Crystal, Space group, Theory, min. optical phonon freq. at Γ (imag. as negative) [cm-1]
Sn4AuGd2, "P-4m2, tetragonal", SevenNet-0 (machine-learned potential), 36.20